Computed values

r2SCAN on HSE06 geometries predicts that interstitial Fe in 4H-SiC [P63mc] (4H polytype, charge -1, spin 1/2, about C1 symmetry, nucleus: Si with 4 C at 1.87 to 1.95 Å and 1 Fe at 2.25 Å, 2.25 Å from the atom with the most spin) (remark: the isotropic part lacks core polarization) has an isotropic hyperfine interaction with the ²⁹Si nucleus of 10.4 MHz and a ²⁹Si anisotropic HFCC A_aniso (A∥ = A_iso + 2A_aniso) of -1.04 MHz. r2SCAN on HSE06 geometries gives Ta on a lattice site (Ta_Si) in Si (charge -1, spin 1, about Td symmetry, nucleus: Si with 4 Si at 2.36 Å, 8.05 Å from the atom with the most spin, mean of 24 alike) (remark: the isotropic part lacks core polarization) an isotropic hyperfine interaction with the ²⁹Si nucleus of -1.10 MHz and a ²⁹Si anisotropic HFCC A_aniso (A∥ = A_iso + 2A_aniso) of -0.05 MHz.